Simulation summary

Crystal  Space group  Case  Method  Result
LaAgGa6  No. 123  neutral missing silver atom (v_Ag), 32-atom simulation cell  HSE06  electronic DOS in a window of about ±0.4 eV centered on the Fermi energy 0.233 states/eV per atom
LaRhNiAl2  Cmme  -  r2SCAN+SOC  electronic DOS in a window of about ±0.4 eV centered on the Fermi energy 0.601 states/eV per atom
BeGeAs2  I-42d  (110) surface, 3.8 Å film  MS2  CBM depth below vacuum 4.40 eV
TiCo2Al3  P4/mmm  -  AM05  electronic DOS in a window of about ±0.4 eV centered on the Fermi energy 0.623 states/eV per atom
TlGeVCl6  No. 149  neutral missing chlorine atom (Va_Cl), 27-atom simulation cell  HSE06  calculated energy of the lowest unoccupied state relative to the highest occupied state 0.385 eV; M_tot per cell 7 μB; highest spin magnetic moment among all atomic sites 2.527 μB
Hg4ZnSe2Te3  No. 44  -  Stillinger-Weber (force field)  V/N 30.2 Å^3/atom
Sc3GeS2(11-20) surface  No. 164  3.7 Å thick layer  MACE-MPA-0 (machine-learned potential)  surface energy 0.96 J/m^2
GaAl4P4As  Cm  -  r2SCAN  hole effective mass m_h* harmonically averaged over directions 0.356 m_0